formula  system  method  remark  result
amorphous phase of Si3N4  reaction Si-N + NH3 → Si-NH2 + H-N of one molecule with one Si-N bond, attack on Si bonded to 4 N, cleaving one typical 1.74 Å bond to N that links 3 Si, at 109° and 130° to that bond  PBE0-D3(BJ) on r2SCAN+rVV10 geometries  barely checked against measurements; a learned potential made the glass; other bonds change too; probably about 0.2 eV too low, to judge by coupled cluster on molecules; includes the molecule's move from another atom, where it may react more easily; the attacked bond doesn't fully break; a higher saddle may lie on the way  activation energy E_a from the lowest-energy pre-reaction state at the bond 1.39 eV
Si(100)-(2×1), with one H on each dimer atom  etch step (*Si)Si(OH)3 + H2O(g) → *SiH + Si(OH)4(g) (H2O breaking the last Si-Si back bond; once the site has reacted with 2 H2O), 1.18 nm² cell  RPBE//r2SCAN+rVV10  r2SCAN+rVV10 missed its lab check on barriers; a higher saddle may lie on the way  E_a from the adsorbed state 1.43 eV; transition state energy with respect to the separated reactants 1.27 eV; transition-state energy relative to the adsorbed products 2.55 eV
a-SiC:H with 42 at.% H (modeled as Si40C44H60)  reaction Si-H + HF → Si-F + H2 of one molecule with one Si-H bond, for the bond with the lowest-energy transition state found  r2SCAN on r2SCAN+rVV10 geometries  barely checked against measurements; the glass is a bond-switching model; probably about 0.2 eV too low, to judge by coupled cluster on molecules  activation energy E_a from the lowest-energy pre-reaction state at the bond 1.19 eV
clean ruthenium (0001) surface  reaction ZnEt* → Zn* + Et* (further dissociation; following ZnEt2 → ZnEt* + Et*; the grafted Zn is bonded to three Ru of the surface), lateral cell area of 1.01 nm²  r2SCAN+rVV10  not checked against measurements  ΔE‡ 0.38 eV; E_a,rev 0.49 eV
clean GaAs(111)B-(2×2) surface  reaction PH3(g) → PH2* + H* (dissociative adsorption) at two atoms of one trimer (bare As and bare As), lateral cell area of 1.66 nm²  HSE06-D3(BJ)//r2SCAN+rVV10  r2SCAN+rVV10 missed its lab check on barriers  E_a from the adsorbed state 1.62 eV; E_TS relative to separated reactants 1.23 eV; E_a,rev 1.44 eV; overall energy barrier (largest rise from any state to a later one) 1.62 eV
SiO2(101) (α-cristobalite, 4.9 single silanols/nm²)  reaction O-SiH2(NHtBu)* + H → O-SiH(NHtBu)* + H2 (hydrogen abstraction by a radical; following O-H* + SiH2(NHtBu)2 → O-SiH2(NHtBu)* + tBuNH2; the grafted Si is bonded to one O of the surface), lateral cell size 1.63 nm²  r2SCAN+rVV10  not checked against measurements; no saddle was found  activation barrier (from the start of the path) 0.00 eV; overall E_a (max. rise from any state to a later state, incl. desorption) 0.06 eV
Cu2O(100) slab with 5.6 bridge-bonded OH per nm² (native Cu oxide model)  reaction BuPO3H2 → O2P(OH)Bu* + H* (by O-H scission; BuPO3H2 = butylphosphonic acid), slab cell with a surface area of 1.43 nm²  HSE06-D3(BJ)//r2SCAN+rVV10  r2SCAN+rVV10 missed its lab check on barriers; a lower path may exist  activation barrier relative to the adsorbed state 0.71 eV; E_TS relative to the separated reactants -0.98 eV
a-Al2O3 (7.2 OH/nm²)  reaction imidazole → N2C3H3* + H* (by N-H scission), slab cell with a surface area of 1.11 nm²  HSE06-D3(BJ)//r2SCAN+rVV10  r2SCAN+rVV10 missed its lab check on barriers; one patch of a glass that a learned potential made; the slab has a lower form  activation barrier relative to the adsorbed state 1.71 eV; E_TS relative to the separated reactants 0.19 eV
Re(0001) with 8.6 F per nm² on its terrace  etch step *ReO3 + *F → ReO3F(g) (the Re is an adatom, and takes F from the terrace), 1.05 nm² cell  RPBE//r2SCAN+rVV10  not checked against measurements; a higher saddle may lie on the way; other bonds change too  kinetic barrier 0.52 eV; transition-state energy relative to the adsorbed products 0.89 eV; overall activation barrier including product desorption (maximum energy increase from any state to a subsequent one) 1.15 eV
(2×1) phase of H-covered Si(001)  reaction SiCl2(g) + H* → SiHCl2* (insertion in a surface bond) at a surface Ge atom next to Ge, lateral cell area of 2.36 nm²  ωB97M-V//r2SCAN+rVV10  not checked against measurements  E_a from the adsorbed state 0.78 eV; E_TS relative to separated reactants 0.29 eV; E_a,rev 2.27 eV; overall energy barrier (largest rise from any state to a later one) 0.78 eV
Ir(111) with 1.0 Br/nm² on the terrace  etch step *IrBr + *Br → IrBr2(g) (the Ir is an adatom, and takes Br from the terrace), A = 1.02 nm² per surface cell  RPBE//r2SCAN+rVV10  not checked against measurements; the saddle may be that of another motion  kinetic barrier 0.20 eV; transition-state energy relative to the adsorbed products 0.08 eV
amorphous phase of Na2Si2O5  reaction Na-O + H2O → Na-OH + H-O of one molecule with one Na-O bond, a single bond of length 2.48 Å selected for low TS energy, target Na bound to 4 O, departing O bound to 1 Si plus 3 Na at 96°, 120° and 121° from the bond  rev-vdW-DF2 on r2SCAN+rVV10 geometries  barely checked against measurements; a learned potential made the glass; other bonds change too; probably about 0.2 eV too low, to judge by coupled cluster on molecules; the search is unsure in glasses with a metal; leaves out any barrier to the bond's final parting  activation energy E_a from the lowest-energy pre-reaction state at the bond 0.56 eV
bare TiN(100) surface  reaction APTES → C9H22NO3Si* + H* (by N-H scission, with the H going to the surface's N; APTES = (3-aminopropyl)triethoxysilane), slab cell with a surface area of 1.16 nm²  optB88-vdW//r2SCAN+rVV10  r2SCAN+rVV10 missed its lab check on barriers; crowded by its periodic images  activation barrier relative to the adsorbed state 1.43 eV; E_TS relative to the separated reactants -1.37 eV
hydroxylated monoclinic ZrO2(001), with 7.5 bridging OH per nm²  reaction O-H* + O-HfCl3* → (O)2HfCl2* + HCl (later ligand exchange; following O-H* + HfCl4 → O-HfCl3* + HCl; the grafted Hf is bonded to two O and one OH of the surface), 1.07 nm² cell  ωB97M-V//r2SCAN+rVV10  r2SCAN+rVV10 missed its lab check on barriers; a lower path may exist; the saddle may be that of another motion  ΔE‡ 2.10 eV; energy barrier of the reverse surface reaction, from adsorbed products 0.13 eV; effective energy barrier including the desorption step (largest climb from any state to any later state) 2.47 eV
amorphous MoO3 with 4.1 OH per nm² (a model of molybdenum's native oxide)  reaction O-H* + MoO2Br2 → O-MoOBr2(OH)*, 1.46 nm² cell  rev-vdW-DF2//r2SCAN+rVV10  r2SCAN+rVV10 missed its lab check on barriers; from a constrained structure, not a true saddle; one patch of a glass that a learned potential made  activation barrier relative to the adsorbed state 0.49 eV; E_TS relative to the separated reactants -0.30 eV
clean Si(001)-2x1, P top layer  reaction 2 P (top layer) → P2(g) + a dimer vacancy (desorption of a group V dimer) at the two atoms of one dimer (bare P and bare P), lateral cell area of 2.36 nm²  RPBE//r2SCAN+rVV10  not checked against measurements; for the first to leave a perfect terrace; no saddle was found  ΔE‡ 5.02 eV